Task: estimate the r2SCAN+SOC result for the neutral Sn_{Ti} defect in CuSnTi2 (P4/mmm) (supercell of 32 atoms).
Answer: DOS near EF (about ±0.4 eV) 0.839 states/eV per atom

Task: estimate the HSEsol result for Al7CoPd4 (Amm2) (middle pair) (remark: doubtful: it includes the strain energy of another functional's geometry).
Answer: defect–defect interaction energy (negative if attractive) -0.066 eV

Q: What does DFT-PBEsol give for the GeMo4Si2V (101) surface (I4/mcm) (t_film = 4.3 Å)?
A: The γ_surf is 2.27 J/m^2.

Task: estimate the DFT-HSE06 result for the (110) surface of BaCd (Pm-3m) (5.9 Å film) (remark: doubtful: it includes the strain energy of another functional's geometry).
Answer: γ_surf 0.41 J/m^2

Q: What does PET-OMat-S (machine-learned potential) give for the Au_{Ni} defect in NiTa3 (Pm-3n) (substituted fraction x = 1/8)?
A: The energy of substitution is 0.11 eV.

Task: estimate the SCAN+rVV10 result for the AlAs2In2Sb (100) surface (I-4m2) (t_film = 6.5 Å).
Answer: E_vac − E_CBM 4.67 eV

Q: What does DFT-PBEsol give for the neutral Co_{Fe} defect in Co3FePt4 (I4/mmm) (supercell size: 32 atoms, reference: pure elements)?
A: The formation enthalpy is 0.35 eV.

Q: What does HSE12s give for the AuFeZn (100) surface (P4/nmm) (t_film = 11.8 Å)?
A: The calculated Eg is 0.00 eV.

Task: estimate the DFT-HSE06 result for the ordered AlP0.6As0.2Sb0.2 (11-20) surface (R3m) (t_film = 6.0 Å).
Answer: calculated Eg 0.62 eV

Q: What does MACE-MPA-0 (machine-learned potential) give for Ge2MgPdSr (I-4m2)?
A: The lowest optical phonon frequency at Γ (imaginary shown as negative) is 64.10 1/cm.

Q: What does DFT-r2SCAN give for the neutral Si_{W} defect in SiTiW (Pnma) (supercell size: 24 atoms, reference: pure elements)?
A: The formation enthalpy is 1.21 eV.

Task: estimate the rVV10 result for a (001) film of InRh2Ta2 (around 8 Å in thickness, indices relative to the ordered structure's axes, outermost Ta exchanged for Mo).
Answer: DOS near EF (about ±0.2 eV) 1.552 states/eV per atom

Q: What does DFT-HSE06 give for Cr substituting for W (next to 6 Te) in W2STe3 (P-3m1) (1 in 12)?
A: The calculated largest Eg near the Fermi energy is 0.301 eV and the calculated energy gap between occupied and unoccupied states is 0.301 eV.

Q: What does r2SCAN+D3(BJ) give for a sheet of TaTe2 (R3m) (2-layer-thick film)?
A: The average nearest-neighbor distance is 2.793 Å, the thickness d from the bottommost to the topmost atom is 10.59 Å and the mean interlayer distance is 6.963 Å.

Task: estimate the HISS result for the Al2Co3Si (110) surface (P4/mmm) (t_film = 3.9 Å).
Answer: calculated Eg 0.00 eV

Q: What does MACE-MPA-0 (machine-learned potential) give for the C3CrTaZr (010) surface (Imm2) (t_film = 8.9 Å)?
A: The γ_surf is 1.68 J/m^2.

Task: estimate the DFT-r2SCAN result for the neutral Va_{La} defect in AgAlLaY (F-43m) (supercell of 32 atoms).
Answer: DOS near EF (about ±0.4 eV) 0.760 states/eV per atom

Q: What does DFT-PBEsol give for the Cu_{Pd} defect in CsF6Pd (R-3m) (substituted fraction x = 1/8)?
A: The energy of substitution is 1.24 eV.

Task: estimate the DFT-HSE06 result for the (10-11) surface of WPd4 (R-3m) (4.8 Å film) (remark: doubtful: it includes the strain energy of another functional's geometry).
Answer: γ_surf 1.76 J/m^2

Task: estimate the DFT-r2SCAN result for the (100) surface of CaRhNiSi2 (I-4m2) (4.0 Å film).
Answer: DOS near EF (about ±0.2 eV) 0.514 states/eV per atom

Task: estimate the r2SCAN+rVV10 result for the Fe_{Cu} defect in CuO3Si (Pmma) (substituted fraction x = 1/8) (remark: not the ground state).
Answer: lattice parameter a 8.668 Å, lattice parameter b 2.836 Å, lattice constant c 4.614 Å, average distance from the dopant site to its 4 nearest neighbors 1.950 Å and relative variation of the volume per atom 1.236 %

Q: What does DFT-HSE06 give for FeSbSe (P2_1/c)?
A: The calculated Eg (direct) is 1.428 eV.

Task: estimate the DFT-r2SCAN result for InAl4P4As (R3m).
Answer: lattice parameter a 3.960 Å and lattice constant c 48.57 Å

Task: estimate the DFT-r2SCAN result for the Al_{In} defect in AuBa2InO4 (P4/mmm) (substituted fraction x = 1/4).
Answer: lattice parameter a 4.090 Å, lattice constant c 8.464 Å, average distance from the dopant site to its 6 nearest neighbors 1.982 Å and relative variation of the volume per atom -4.075 %